R-3m Bi3Se4(0001) on Pnma MoO3(100) / r2SCAN+rVV10 (remark: this method failed a lab check: work of separation) / interface separation energy 0.304 J/m^2
orthorhombic InI(010) on top of cubic Ca3PN(100) / r2SCAN+rVV10 / interface separation energy 0.958 J/m^2 / minimum distance across the interface d_min 2.15 Å / interface dipole potential 1.29 eV
cubic Na2S(111) on top of monoclinic PbTi3O7(001) / r2SCAN+rVV10 / interface separation energy 0.679 J/m^2 / minimum distance across the interface d_min 2.37 Å / interface dipole potential -2.13 eV
cubic Tm2O3(110) on top of rhombohedral RbLaO2(10-11) / r2SCAN+rVV10 / interface separation energy 1.27 J/m^2 / minimum distance across the interface d_min 2.14 Å / interface dipole potential 1.47 eV
rhombohedral Al2O3(11-23) on top of orthorhombic Ge2ON2(110), lattice match 2 / r2SCAN+rVV10 / interface separation energy 1.73 J/m^2 / minimum distance across the interface d_min 1.79 Å / interface dipole potential -0.522 eV
cubic ErAs(100) on top of trigonal ZrTe2(0001) / r2SCAN+rVV10 / interface separation energy 0.488 J/m^2 / minimum distance across the interface d_min 3.27 Å / contact potential difference Φ(ErAs) − Φ(ZrTe2) -0.942 eV
interface between Ru(0001) and MoN-terminated MoN(11−20) / r2SCAN+rVV10 / work of interfacial separation per unit area 4.41 J/m^2 / effective work of adhesion min(W_sep, 2γ_metal) 4.41 J/m^2 / contact angle θ 68.9 degrees / interfacial distance 1.89 Å
cubic KMgF3(100) on top of orthorhombic SiS2(010) / r2SCAN+rVV10 / interface separation energy 0.279 J/m^2 / minimum distance across the interface d_min 2.87 Å / interface dipole potential 0.713 eV
Fm-3m BaO(100) on Pnma SrSnO3(010) / r2SCAN+rVV10 / interface separation energy 3.09 J/m^2 / minimum distance across the interface d_min 2.08 Å / interface dipole potential -2.19 eV
hexagonal Tm(0001) on top of hexagonal AlN(10-10), lattice match 3 / r2SCAN+rVV10 (remark: this method failed a lab check: work of separation) / interface separation energy 2.76 J/m^2
cubic LiI(100) on top of cubic SrZrO3(100), lattice match 3 / r2SCAN+rVV10 / interface separation energy 0.695 J/m^2 / minimum distance across the interface d_min 1.78 Å / interface dipole potential 1.86 eV
Fm-3m CaF2(110) on F-43m ZnS(110) / r2SCAN+rVV10 / interface separation energy 0.790 J/m^2 / minimum distance across the interface d_min 2.08 Å / interface dipole potential -2.34 eV
cubic TiW(111) [bcc (111)] on top of InSe(0001) [P-6m2] / r2SCAN+rVV10 (remark: this method failed a lab check: work of separation) / interface separation energy 2.57 J/m^2
orthorhombic BaNb2O6(010) on top of tetragonal AgAuF4(110) / r2SCAN+rVV10 / interface separation energy 0.931 J/m^2 / minimum distance across the interface d_min 2.19 Å / interface dipole potential 0.277 eV
cubic Au(110) on top of orthorhombic Sr2Ta2O7(010) / r2SCAN+rVV10 (remark: this method failed a lab check: work of separation) / interface separation energy 0.733 J/m^2
cubic Au(111) on top of tetragonal NbP(101) / r2SCAN+rVV10 / interface separation energy 2.47 J/m^2 / minimum distance across the interface d_min 2.35 Å / contact potential difference Φ(Au) − Φ(NbP) 0.784 eV
cubic NaF(100) on top of orthorhombic InGaN2(010) [wurtzite (10-10)] / r2SCAN+rVV10 / interface separation energy 0.661 J/m^2 / minimum distance across the interface d_min 2.27 Å / interface dipole potential -1.81 eV
interface between V(110) and S-terminated Ti2SC(0001) / r2SCAN+rVV10 / work of interfacial separation per unit area 3.77 J/m^2 / effective work of adhesion min(W_sep, 2γ_metal) 3.77 J/m^2 / contact angle θ 73.1 degrees / interfacial distance 1.75 Å
cubic Mo(110) on top of orthorhombic ZrSi2(010) / r2SCAN+rVV10 / interface separation energy 5.27 J/m^2 / minimum distance across the interface d_min 2.55 Å / contact potential difference Φ(Mo) − Φ(ZrSi2) -0.626 eV
monoclinic GdNbO4(110) on top of cubic CdTe(110) / r2SCAN+rVV10 / interface separation energy 0.448 J/m^2 / minimum distance across the interface d_min 2.31 Å / interface dipole potential -1.20 eV
P42/mnm ZnF2(100) on I4/mmm PbF4(001) / r2SCAN+rVV10 / interface separation energy 0.429 J/m^2 / minimum distance across the interface d_min 2.02 Å / interface dipole potential -1.21 eV
cubic Pt(111) on top of hexagonal NbB2(10-11) / r2SCAN+rVV10 / interface separation energy 3.78 J/m^2 / minimum distance across the interface d_min 2.08 Å / contact potential difference Φ(Pt) − Φ(NbB2) 1.45 eV
hexagonal MoS2(0001) on top of hexagonal MoTe2(0001), lattice match 2 / r2SCAN+rVV10 / interface separation energy 0.319 J/m^2 / minimum distance across the interface d_min 3.59 Å / interface dipole potential 0.119 eV
hexagonal AuSn(0001) on top of cubic SiGe(110) / r2SCAN+rVV10 (remark: this method failed a lab check: work of separation) / interface separation energy 1.60 J/m^2